DFT results

## Zr6SnBi intermetallic in #38
r²SCAN results
resistivity × MFP, worst axis: 28.6 ×10⁻¹⁶ Ω m²

## CaPdBi in Pnma
r²SCAN results
density of electronic states at ε_F: 0.49 per eV per atom

## bismuth copper platinum oxide (Bi2CuPtO6) in #14
r²SCAN results
formation energy per atom: -0.96 eV/atom

## Ca2Pd3AuAl4 intermetallic in #115
r²SCAN results
formation energy per atom: -0.76 eV/atom

## Ba2SrGa intermetallic in #123
r²SCAN results
compression modulus: 15 GPa

## SrSF in #12
r²SCAN results
Pugh ratio (K/G): 1.79
longitudinal elastic wave velocity (v_l): 4.78 km s⁻¹
shear-wave speed c_s: 2.70 km s⁻¹
average elastic wave velocity v_m: 3.01 km s⁻¹
Debye temp.: 332 K
κ_L,min: 0.78 W/m·K

## potassium lanthanum cerium sulfide (K4La3CeS8) in #166
r²SCAN+rVV10 shifted to the HSE06 gap results
long-wavelength index of refraction: 1.99
high-frequency dielectric constant: 3.95
589 nm refractive index: 2.04
long-wavelength birefringence: 0.095
optical birefringence at 589 nm: 0.107
Abbe number: 27

## Mn2ZrGeC in #63
r²SCAN results
density of electronic states at ε_F: 0.41 per eV per atom